Task: estimate the r²SCAN+rVV10 result for a Pca2_1 HfO$_{2}$ (111) slab in vacuum (8 cation layers) (polar c axis, 45 Å² surface cell with 4 H$_{2}$O adsorbed per face and 1 H⁺ moved from the P+ face to the P− face) (remark: not checked against measurements).
Answer: surface stress f$_{xx}$ (x along the 7.11 Å cell edge, tensile > 0) 0.84 N/m, τ$_{⊥}$ (surface stress normal to the 7.11 Å cell edge, tension positive) 0.81 N/m and unsigned shear surface stress along the cell's 7.11 Å side 0.03 N/m